Computed values

## hexagonal SrPdMg [P-6m2]
r²SCAN results
density of states within about 0.2 eV of the Fermi energy: 0.416 states/eV per atom
mean Fermi speed: 6.806 10⁵ m/s
Drude plasma energy ħω_p averaged over directions: 4.784 eV
intraband plasma frequency ωp (E ∥ ab): 5.172 eV
Drude plasma frequency for light polarized along c: 3.893 eV
⟨ρλ⟩ (orientational average): 17.05 10⁻¹⁶ Ω m²